At the ωB97M-V/SMD//B3LYP-D4 level, the formation of NH3 and Ti(OH)3(OOH) from H2O2 and Ti(OH)3(NH2) in aqueous solution (undissociated species, c = 1 mol/L, pure H2O as implicit solvent only) (remark: checked against only a few measurements) shows a reaction Gibbs energy ΔrG at 25 °C of -15.9 kJ mol⁻¹ and a reaction electronic energy of -8.0 kJ mol⁻¹.

According to ωB97M-V/SMD//B3LYP-D4, the formation of Ge(OH)4 and SnH4 from H2O and Ge(OH)3(SnH3) in aqueous solution (undissociated species, c = 1 mol/L, pure H2O as implicit solvent only) (remark: checked against only a few measurements) has a reaction Gibbs energy ΔrG at 25 °C of 2.7 kJ mol⁻¹ and a reaction electronic energy of 20.0 kJ mol⁻¹.

According to PBE0-D3(BJ)/SMD//B3LYP-D4, the formation of GeH2Cl(SiH3) and SiH4 from HCl and GeH2(SiH3)2 in aqueous solution (undissociated species, c = 1 mol/L, pure H2O as implicit solvent only) (remark: checked against only a few measurements) has a reaction Gibbs energy ΔrG at 25 °C of -46.0 kJ mol⁻¹.

At the PBE0-D3(BJ)/SMD//B3LYP-D4 level, the aqueous reaction HF + Si(NH2)3(OSiF3) → SiF4 + Si(OH)(NH2)3 (undissociated molecules at 1 mol/L in pure water, no explicit solvent) (remark: checked against only a few measurements; the continuum hydrates HF too weakly) shows a reaction Gibbs energy ΔrG at 25 °C of -0.1 kJ mol⁻¹.

At the DLPNO-CCSD(T)/CBS//B3LYP-D4 plus ωB97M-V/SMD solvation level, the formation of NH3 and SiF2(NH2)2 from HF and SiF(NH2)3 in aqueous solution (undissociated species, c = 1 mol/L, pure H2O as implicit solvent only) (remark: checked against only a few measurements; the continuum hydrates HF too weakly) shows a reaction Gibbs energy ΔrG at 25 °C of -86.1 kJ mol⁻¹.

According to LC-ωPBE-D3(BJ)/SMD//B3LYP-D4, the aqueous NH2OH + Si(OH)3(OSiF(OH)2) reaction that gives SiF(OH)2(ONH2) + Si(OH)4 (undissociated species, c = 1 mol/L, pure H2O as implicit solvent only) (remark: checked against only a few measurements) has a reaction Gibbs energy ΔrG at 25 °C of 21.2 kJ mol⁻¹.

At the LC-ωPBE-D3(BJ)/SMD//B3LYP-D4 level, the formation of H2O and SiH2(OH)(OSiH2SiH3) from H2O2 and SiH2(OH)(SiH2SiH3) in aqueous solution (undissociated species, c = 1 mol/L, pure H2O as implicit solvent only) (remark: checked against only a few measurements) shows a reaction Gibbs energy ΔrG at 25 °C of -511.6 kJ mol⁻¹.

According to r2SCAN-D4/SMD//B3LYP-D4, the formation of SiF(OSiH3)3 and H2 from HF and SiH(OSiH3)3 in aqueous solution (undissociated species, c = 1 mol/L, pure H2O as implicit solvent only) (remark: checked against only a few measurements; the continuum hydrates HF too weakly) has a reaction Gibbs energy ΔrG at 25 °C of -126.5 kJ mol⁻¹.

At the PBE0-D3(BJ)/SMD//B3LYP-D4 level, the formation of BF2(OH) and Si(OH)4 from H2O and Si(OH)3(OBF2) in aqueous solution (undissociated species, c = 1 mol/L, pure H2O as implicit solvent only) (remark: checked against only a few measurements) shows a reaction Gibbs energy ΔrG at 25 °C of -16.2 kJ mol⁻¹.

At the r2SCAN-D4/SMD//B3LYP-D4 level, the formation of SiH3(NH2) and Si(OH)3(NH2) from Si(OH)2(NH2)(NHSiH3) and H2O in aqueous solution (undissociated species, c = 1 mol/L, pure H2O as implicit solvent only) (remark: checked against only a few measurements) shows a reaction Gibbs energy ΔrG at 25 °C of -41.0 kJ mol⁻¹.

At the LC-ωPBE-D3(BJ)/SMD//B3LYP-D4 level, the solution-phase reaction Si(CH3)3(OSiF3) + H3PO4 → Si(OH)(CH3)3 + SiF3(OP(O)(OH)2) with water as the solvent (undissociated species, c = 1 mol/L, pure H2O as implicit solvent only) (remark: checked against only a few measurements) shows a reaction Gibbs energy ΔrG at 25 °C of 38.2 kJ mol⁻¹.

At the DLPNO-CCSD(T)/CBS//B3LYP-D4 plus ωB97M-V/SMD solvation level, the aqueous reaction H2O + [BF(OH)2(OSiH3)]⁻ → [BF(OH)3]⁻ + SiH3(OH) (undissociated species, c = 1 mol/L, pure H2O as implicit solvent only) (remark: checked against only a few measurements) shows a reaction Gibbs energy ΔrG at 25 °C of 7.3 kJ mol⁻¹.